Computed values

With rMS-RPBEl, we obtain for a silicon atom occupying an arsenic lattice site in Al4P3As (space group P3m1) (1 out of 4) a substitution energy of 2.17 eV.
Calculations on Li substituting for Pt (next to 3 Pt and 3 Te) in mitrofanovite Pt3Te4 (space group R-3m) (1 in 12) with LDA (remark: doubtful: it includes the strain energy of another functional's geometry) yield a substitution energy of 0.60 eV.
Calculations on an indium atom occupying a tantalum lattice site (site 1 of 2) in 4Hb-tantalum diselenide (space group P63/mmc) (1 out of 16) with rVV10 (remark: doubtful: the cells may differ in a second way, such as a distortion that only some of them made, so their differences needn't come from the stated change) yield a substitution energy of 2.02 eV.
With SevenNet-l3i5 (machine-learned potential), we obtain for a gallium atom occupying an arsenic lattice site in PtPd5As (space group P4/mmm) (1 out of 4) a substitution energy of -0.28 eV.
With BEEF-vdW, we obtain for an antimony atom occupying a niobium lattice site (site 1 of 2) in Nb3S4 (space group P-3m1) (1 out of 12) a substitution energy of 4.16 eV.
Calculations on a phosphorus atom occupying a tellurium lattice site in tellurium trioxide (space group R-3c) (1 out of 8) with MACE-MPA-0 (machine-learned potential) yield a substitution energy of -0.24 eV.
Calculations on Bi substituting for Te in GaAlTeS (space group P3m1) (1 in 9) with rVV10 yield a substitution energy of 1.34 eV.
Calculations on substitutional gold in aluminum (space group I4/mmm) (1 out of 36) with rev-vdW-DF2 (remark: doubtful: it includes the strain energy of another functional's geometry) yield a substitution energy of -0.58 eV.
With r²SCAN+SOC, we obtain for a germanium atom occupying an antimony lattice site in Al6P5Sb (space group C2) (1 out of 4) (remark: doubtful: it includes the strain energy of another functional's geometry) a substitution energy of 1.26 eV.
Calculations on a niobium atom occupying a titanium lattice site in SrTiSn3 (space group P63/mmc) (1 out of 6) with r²SCAN+SOC (remark: doubtful: it includes the strain energy of another functional's geometry) yield a substitution energy of 0.31 eV.
Calculations on a copper atom occupying a cobalt lattice site in MgLaCoAl2 (space group P4/mmm) (1 out of 8) with PBEsol yield a substitution energy of 1.10 eV.
Calculations on a bismuth atom occupying a hafnium lattice site in Co2HfSi2 (space group I4/mmm) (1 out of 5) with r²SCAN+SOC yield a substitution energy of 5.25 eV.
Calculations on Te substituting for I in ZrIBr2 (space group Amm2) (1 in 8) with r²SCAN+D3(BJ)-ATM yield a substitution energy of 0.56 eV.
Calculations on a nickel atom occupying a silicon lattice site in wurtzite-stannite copper zinc silicon selenide (1 out of 4) with r²SCAN+rVV10 (remark: doubtful: it includes the strain energy of another functional's geometry) yield a substitution energy of 1.18 eV.
With rev-vdW-DF2, we obtain for a rhenium atom occupying a silicon lattice site in tribarium silicate (space group I4/mcm) (1 out of 4) (remark: doubtful: it includes the strain energy of another functional's geometry) a substitution energy of 6.91 eV.
With PBEsol, we obtain for Ga substituting for Zn in Ca2Cu4ZnGe3 (space group P-4m2) (1 in 4) a substitution energy of -0.36 eV.